First-principles data

Task: estimate the harmonic transition-state theory on rev-vdW-DF2 result for the reaction N2H4* → 2 NH2* on Ru(0001) precovered with 1.3 dmpd per nm² (1.59 nm² cell, dmpd: 2,4-dimethylpentadienyl) (remark: this method missed its lab check on clean surfaces' barriers).
Answer: lg(k_fwd/s⁻¹) at 200 °C 11.0, lg(k_fwd/s⁻¹) at 300 °C 11.4, lg(k_fwd/s⁻¹) at 400 °C 11.7 and lg(k_rev/s⁻¹) at 300 °C, site-normalised, unit coverages -4.6

Q: What does harmonic transition-state theory on optB88-vdW//rev-vdW-DF2 give for CH3OH* → CH3* + OH* on Ir(211) precovered with 12.8 F atoms/nm² (surface cell area 1.09 nm²) (remark: the same calculation in rev-vdW-DF2 missed its lab check on clean surfaces' barriers; the barrier may be far too high, as the path may not begin at the reactant's lowest pose)?
A: The lg(k_fwd/s⁻¹) at 200 °C is -6.1, the lg(k_fwd/s⁻¹) at 300 °C is -2.8 and the lg(k_fwd/s⁻¹) at 400 °C is -0.4.

Task: estimate the harmonic transition-state theory on optB88-vdW//rev-vdW-DF2 result for the reaction H2O2* → OOH* + H* on Rh(111) precovered with 2.5 Me-amd per nm² (1.57 nm² cell, Me-amd: N,N'-dimethylacetamidinate) (remark: the same calculation in rev-vdW-DF2 missed its lab check on clean surfaces' barriers; may be too fast, as any rise to the separated fragments isn't counted; a reactant or product has no intact minimum).
Answer: lg(k_fwd/s⁻¹) at 200 °C 8.3, lg(k_fwd/s⁻¹) at 300 °C 8.9 and lg(k_fwd/s⁻¹) at 400 °C 9.4

Q: What does harmonic transition-state theory on r2SCAN+rVV10//rev-vdW-DF2 give for MoBr4* + H* → MoBr3* + HBr* over Mo(110) at an H precoverage of 10.7 per nm² (surface cell area 1.12 nm²) (remark: the same calculation in rev-vdW-DF2 missed its lab check on clean surfaces' barriers; it may split as it lands; the barrier may be too high, as the path starts above the reactants' lowest state; no saddle, and the path may rise further; may be too fast, as any rise to the separated fragments isn't counted)?
A: The log10 of the site-normalized forward rate constant in s⁻¹ at unit coverages, 200 °C is -23.1, the log10 of the site-normalized forward rate constant in s⁻¹ at unit coverages, 300 °C is -16.5 and the log10 of the site-normalized forward rate constant in s⁻¹ at unit coverages, 400 °C is -11.9.